First-principles data

rVV10 gives a neutral Li interstitial defect in TeAsI (space group C2/m, #12) (36-atom cell) a theoretical largest Eg near the Fermi energy of 0.527 eV and a theoretical electronic gap between occupied and empty levels of 0.000 eV.
HISS predicts that BaWO4 (space group C2/c, #15) has a theoretical largest Eg near the Fermi energy of 7.276 eV and a theoretical electronic gap between occupied and empty levels of 7.276 eV.
DFT-HSE06 gives Mg2Si2PAs3 (space group C2, #5) a theoretical largest Eg near the Fermi energy of 1.837 eV and a theoretical electronic gap between occupied and empty levels of 1.837 eV.
Experimentally, undoped TiS3 (P21/m) has a band gap of 1.3 eV. DFT-HSE06 gives a Pd dopant on a Ti site in TiS3 (space group P2_1/m, #11) (1 in 8) a theoretical largest Eg near the Fermi energy of 0.857 eV and a theoretical electronic gap between occupied and empty levels of 0.857 eV.